Simulation summary

wurtzite aluminum nitride, Si at an interstitial site (Si_i), net charge +2 e by HSE06 (partly with r2SCAN force constants) + T-matrix (remark: not checked against measurements; the defect's scattering is probably a little low; a charged defect's resonance can depend on the cell's size; rough, as a distortion around the defect is nearly unstable) → lowest resonant phonon-scattering frequency (sharp or broad, from the scattering phase shifts) 2.1 THz
diamond cubic Si (space group Fd-3m), F on Si's site, charge +1, F relaxed off the site by HSE06 (partly with r2SCAN force constants) + T-matrix (remark: not checked against measurements; from a small supercell, whose images affect the defect strongly; rough, as an atom is too loosely held to be harmonic; rough, as it relaxed to another structure than r2SCAN's; that move may be an artifact of one k-point; rough, as its distortion may be an artifact of one k-point) → lowest resonant phonon-scattering frequency (sharp or broad, from the scattering phase shifts) 1.2 THz
MgO (space group Fm-3m), V on Mg's site, neutral, 3 unpaired electrons by HSE06 (partly with r2SCAN force constants) + T-matrix (remark: not checked against measurements; leaves out scattering by the defect's spin or reorientation) → lowest resonant phonon-scattering frequency (sharp or broad, from the scattering phase shifts) 14 THz
α-Al2O3 (space group R-3c), Pd on Al's site, charge +1 by r2SCAN + T-matrix (remark: not checked against measurements; the defect's scattering is probably a little low; a charged defect's resonance can depend on the cell's size) → lowest resonant phonon-scattering frequency (sharp or broad, from the scattering phase shifts) 9.0 THz
rutile SnO2 (space group P42/mnm), Sb on Sn's site, charge +1 by HSE06 (partly with r2SCAN force constants) + T-matrix (remark: not checked against measurements; the defect's scattering is probably a little low; a charged defect's resonance can depend on the cell's size) → lowest resonant phonon-scattering frequency (sharp or broad, from the scattering phase shifts) 7.9 THz
zinc-blende GeSi (space group F-43m), interstitial B, ordered model, charge +1 by HSE06 (partly with r2SCAN force constants) + T-matrix (remark: not checked against measurements; from a small supercell, whose images affect the defect strongly; the real, disordered material conducts heat much less well) → lowest resonant phonon-scattering frequency (sharp or broad, from the scattering phase shifts) 3.7 THz
zinc blende indium(III) phosphide, Pt at an interstitial site (Pt_i), charge-neutral by PBEsol (partly with r2SCAN force constants) + T-matrix (remark: not checked against measurements; from a small supercell, whose images affect the defect strongly; rough, as an atom is too loosely held to be harmonic) → lowest resonant phonon-scattering frequency (sharp or broad, from the scattering phase shifts) 0.62 THz
α-gallium(III) oxide, O-site P (P_O), q = +5, off-site relaxation to a geometry resembling P_i + neighboring vacancy by r2SCAN + T-matrix (remark: not checked against measurements; the defect's scattering is probably a little low; a charged defect's resonance can depend on the cell's size) → lowest resonant phonon-scattering frequency (sharp or broad, from the scattering phase shifts) 2.6 THz
4H-silicon carbide, Fe at an interstitial site (Fe_i), 4H phase, in the +2 charge state by HSE06 (partly with r2SCAN force constants) + T-matrix (remark: not checked against measurements; the defect's scattering is probably a little low; a charged defect's resonance can depend on the cell's size) → lowest resonant phonon-scattering frequency (sharp or broad, from the scattering phase shifts) 9.9 THz
wurtzite gallium(III) nitride, Ga-site Pd (Pd_Ga), neutral defect with 3 unpaired electrons by PBEsol (partly with r2SCAN force constants) + T-matrix (remark: not checked against measurements; leaves out scattering by the defect's spin or reorientation) → lowest resonant phonon-scattering frequency (sharp or broad, from the scattering phase shifts) 3.0 THz
indium gallium zinc oxide (ZnInGaO4) (space group R3m, No. 160), Zn-site Au (Au_Zn), ordered model, q = +1 by PBEsol (partly with r2SCAN force constants) + T-matrix (remark: not checked against measurements; the defect's scattering is probably a little low; a charged defect's resonance can depend on the cell's size; the real, disordered material conducts heat much less well) → lowest resonant phonon-scattering frequency (sharp or broad, from the scattering phase shifts) 2.0 THz
cubic diamond (carbon), substitutional Ge (Ge_C), charge-neutral by PBEsol (partly with r2SCAN force constants) + T-matrix (remark: not checked against measurements) → lowest resonant phonon-scattering frequency (sharp or broad, from the scattering phase shifts) 8.6 THz